## V5B2Si T2 phase, Nb_V defect (14-fold site), dopant: Nb, 10%
vdW-DF2 results
DOS within ~0.4 eV of EF: 0.528 states/eV per atom

## hexagonal Zr3C2N in P6322
DFT-r2SCAN results
DOS within ~0.4 eV of EF: 0.281 states/eV per atom

## orthorhombic Pt3Li3ZnSn in Pmm2
DFT-r2SCAN results
DOS within ~0.4 eV of EF: 0.370 states/eV per atom

## tetragonal Pd2GeSi in P4mm, Ga_Ge defect, 1-in-8 replacement
r2SCAN+rVV10 results
DOS within ~0.4 eV of EF: 0.196 states/eV per atom

## rock-salt columbium carbide in Fm-3m
DFT-PBE results
DOS within ~0.4 eV of EF: 0.370 states/eV per atom
Voigt–Reuss–Hill shear modulus: 193.0 GPa
E_VRH: 477.1 GPa
elastic stiffness constant C11: 622.9 GPa
elastic stiffness constant C12: 140.3 GPa
elastic stiffness constant C44: 166.1 GPa
expt.: shear modulus 167 GPa (average shear modulus), Young's modulus 580 GPa, C11 620 GPa (rock salt, single crystal), C12 200 GPa (rock salt, single crystal), C44 150 GPa (rock salt, single crystal)

## orthorhombic Nb2WMoO8 in Pmmm
revPBE results
DOS within ~0.4 eV of EF: 0.467 states/eV per atom

## orthorhombic NiCuZn2 in Pmmm, neutral V_Zn defect, periodic cell with 32 atoms
DFT-r2SCAN results
DOS within ~0.4 eV of EF: 0.364 states/eV per atom

## monoclinic SnPtSe4 in P2/m
r2SCAN+rVV10 results
DOS within ~0.4 eV of EF: 0.058 states/eV per atom

## Ta3Sn in Pm-3n
r2SCAN+rVV10 results
remark: doubtful
DOS within ~0.4 eV of EF: 0.857 states/eV per atom

## trigonal Sn2SSeTe2 in P3m1, Cl_Te defect (site 1 of 2), 1-in-8 replacement
optB88-vdW results
DOS within ~0.4 eV of EF: 0.347 states/eV per atom

## tetragonal TiTaCo6 in P4/mmm, Mo_Ta defect, 1-in-4 replacement
DFT-PBE results
DOS within ~0.4 eV of EF: 1.102 states/eV per atom

## triclinic TaWCSi in P-1, with +1.2% equibiaxial strain parallel to (001) in the ordered crystal's frame
DFT-PBEsol results
DOS within ~0.4 eV of EF: 0.411 states/eV per atom

## hexagonal Al3Ir in P63/mmc, Mo_Al defect, 1-in-36 replacement
DFT-PBEsol results
DOS within ~0.4 eV of EF: 0.331 states/eV per atom

## orthorhombic HfTi2VO8 in Cmmm, neutral Vac_O defect (next to 1 Hf, 1 Ti and 1 V), periodic cell with 24 atoms
DFT (LDA) results
remark: doubtful
DOS within ~0.4 eV of EF: 0.387 states/eV per atom
spin polarization ratio near the Fermi energy: 60.06 %
largest single-site spin moment (m_max): 1.399 Bohr magnetons

## Ti2W3CN4 in P3m1
DFT-PBEsol results
DOS within ~0.4 eV of EF: 0.376 states/eV per atom

## PtCuAl4 in I422
WC results
DOS within ~0.4 eV of EF: 0.366 states/eV per atom